Calculated properties

SnS-structured monolayer GeTe, structure relaxed starting from a polar configuration by DFT (r2SCAN) (remark: not checked against measurements; another form is lower than the polar one) → lattice parameter in the armchair direction 4.517 Å, lattice parameter in the zigzag direction 4.179 Å, vertical centre-to-centre distance between the highest and lowest atoms 2.91 Å, polar shift of the metal sublattice along the armchair direction 0.393 Å, in-plane 2D polarization 407 pC/m, cation effective charge over the full polar displacement 6.1 e